Calculated properties

monoclinic ZrO₂, vanadium replacing zirconium, charge -2, spin 3/2, about C1 symmetry, nucleus: V with 6 O at 2.05 to 2.30 Å, part of the defect and with the most spin
functional: HSE06
remark: transition-metal guests' couplings missed their lab check; the orbital term is left out, and may be large
isotropic ⁵¹V hyperfine coupling a: -145 MHz
axial ⁵¹V hyperfine coupling b (A∥ = a + 2b): 5.15 MHz